{"compound": "the reaction CH3CH(CH3)NCH2* → CH3CH(CH3)NCH* + H* on Ni/Si-terminated NiSi(010) (axes b < a < c)", "method": "RPBE//rev-vdW-DF2", "remark": "not checked against measurements", "ΔE_rxn (species adsorbed separately) [eV]": 0.17}
{"compound": "the reaction Al(Me-amd)(C2H5)* → Al(Me-amd)* + C2H5* on Al-terminated NiAl(100)", "system": "Me-amd: N,N'-dimethylacetamidinate", "method": "r2SCAN+rVV10//rev-vdW-DF2", "remark": "this method puts whole depositions too far uphill", "ΔE_rxn (species adsorbed separately) [eV]": 0.01}
{"compound": "otherwise H-covered (000-1) surface of 4H-SiC", "system": "reaction B(CH3)3(g) → B(CH3)2* + CH3* (dissociative adsorption) at two neighbouring top atoms (bare C and bare C), 0.98 nm² simulation cell", "method": "RPBE//r2SCAN+rVV10", "remark": "not checked against measurements", "reaction energy ΔE, separated reactants → product [eV]": -2.34}
{"compound": "reaction HI* → H* + I* on Mo(110) precovered with 1.7 PhEt per nm²", "system": "1.75 nm² cell, PhEt: ethylbenzene", "method": "rev-vdW-DF2", "remark": "not checked against measurements; the search may have missed a lower arrangement of the layer", "ΔE_rxn (species adsorbed separately) [eV]": -2.53}
{"compound": "GeSe with an amorphous structure", "system": "reaction Ge-Ge + H2 → Ge-H + H-Ge of one molecule with one Ge-Ge bond, at one 2.65 Å bond selected for low transition-state energy, attacked Ge coordinated by 2 Se and 2 Ge, leaving Ge by 2 Se and 2 Ge, its other bonds at 92°, 114° and 116° to the breaking bond", "method": "r2SCAN+rVV10", "remark": "this method missed its lab check on reaction energies; a learned potential made the glass", "energy change on reaction, starting from the free gas and the gas-free glass (negative when favoured) [eV]": 0.78}
{"compound": "elementary step CH3CH2CH2CH2* → CH3CH2CH2CH* + H* on the Al/Cu-terminated η2-CuAl(001) surface, with cell axes ordered b < c < a", "method": "RPBE//rev-vdW-DF2", "remark": "not checked against measurements", "ΔE_rxn (species adsorbed separately) [eV]": 0.64}
{"compound": "otherwise clean InAs(001)-β2(2×4)", "system": "reaction H* + H* → H2(g) (recombinative desorption) at a threefold atom at the trench's edge and the dimer atom that it bears (In-H and As-H), 2.96 nm² cell", "method": "HSE06-D3(BJ)//r2SCAN+rVV10", "remark": "not checked against measurements", "ΔE_rxn (separated products) [eV]": 0.13, "reaction energy ΔE before by-product desorption, products adsorbed [eV]": 0.04, "desorption energy of the gas-phase product [eV]": 0.09}
{"compound": "reaction Ti(CH3CH(CH3)O)2* → Ti(CH3CH(CH3)O)(CH3C(CH3)O)* + H* on Si/Ti-terminated Ti5Si3(0001)", "method": "rev-vdW-DF2", "remark": "this method puts whole depositions too far uphill; the program warned about an electronic state", "ΔE_rxn (species adsorbed separately) [eV]": -1.14}
{"compound": "reaction Co(tmeda)Cl2* → Co(CH3N(CH3)CH2CHN(CH3)CH3)Cl2* + H* on Co/Si-terminated CoSi2(110)", "system": "tmeda: tetramethylethylenediamine", "method": "r2SCAN+rVV10//rev-vdW-DF2", "remark": "this method puts whole depositions too far uphill", "ΔE_rxn (species adsorbed separately) [eV]": -0.13}
{"compound": "GeS2 with an amorphous structure", "system": "reaction Ge-S + H2 → Ge-H + H-S of one molecule with one Ge-S bond, for one representative 2.22 Å Ge–S bond, attacked Ge coordinated by 4 S, leaving S by 2 Ge, Ge–S–Ge angle 106°", "method": "r2SCAN on r2SCAN+rVV10 geometries", "remark": "the same calculation in r2SCAN+rVV10 missed its lab check on reaction energies; a learned potential made the glass", "energy change on reaction, starting from the free gas and the gas-free glass (negative when favoured) [eV]": 0.49}
{"compound": "AlH(CH3)F* dissociation into AlHF* and CH3* on the Al/Ru-terminated RuAl(110) surface", "method": "RPBE//rev-vdW-DF2", "remark": "this method puts whole depositions too far uphill", "ΔE_rxn (species adsorbed separately) [eV]": -0.04}
{"compound": "bare β-Ga2O3(010)", "system": "ligand transfer O* + TiF4 → O-TiF3* + F*, which hands F to a top Ga atom (originally bonded to 3 O), 1.37 nm² cell", "method": "HSE06-D3(BJ)//r2SCAN+rVV10", "remark": "not checked against measurements; includes a rearrangement of the surface; other bonds change too; the surface is metastable, as it has a lower form", "energy change of reaction from isolated reactants to product, best site found [eV]": -3.90}
{"compound": "the reaction ZrBr4* + SiI3* → ZrBr3* + SiBrI3* on Si-terminated ZrSi2(021) (axes c < a < b)", "method": "RPBE//rev-vdW-DF2", "remark": "this method puts whole depositions too far uphill; an adsorbed state has a lower form, perhaps behind a barrier", "ΔE_rxn (species adsorbed separately) [eV]": 0.82}
{"compound": "dissociation of adsorbed SiH4 into adsorbed SiH3 and H on Co/Si-terminated CoSi(100) at a preadsorbed Si coverage of 13.7 nm⁻²", "system": "periodic surface cell of 1.17 square nanometres", "method": "rev-vdW-DF2", "remark": "not checked against measurements", "ΔE_rxn (species adsorbed separately) [eV]": -1.00}
{"compound": "otherwise clean InP(111)A-2×2", "system": "reaction H2(g) + Cl* → H* + HCl(g) (exchange with a surface group; the molecule's H atom bonds to the surface group's Cl atom, and the rest of the molecule stays on the surface) at a surface In atom, a neighbouring P bears H, 1.80 nm² cell", "method": "ωB97M-V//r2SCAN+rVV10", "remark": "not checked against measurements", "reaction energy after desorption of the gaseous product, relative to the separated reactants [eV]": 1.27}
{"compound": "reaction HfH(cyclo[CCHCHCHCH])(Cp)* → Hf(cyclo[CCHCHCHCH])(Cp)* + H* on Hf/N-terminated HfN(100)", "method": "optB88-vdW//rev-vdW-DF2", "remark": "this method puts whole depositions too far uphill", "ΔE_rxn (species adsorbed separately) [eV]": 0.65}